First-principles data

formula	symmetry	case	functional	remark	surface energy [J/m2]
Pd₄NiIn₅	P4/mmm	(1 0 1) slab, t_film = 12.6 Å	r2SCAN+rVV10	-	1.6
UPTe	I4/mmm	(1 0 0) slab, t_film = 4.0 Å	HISS	doubtful: it includes the strain energy of another functional's geometry	0.3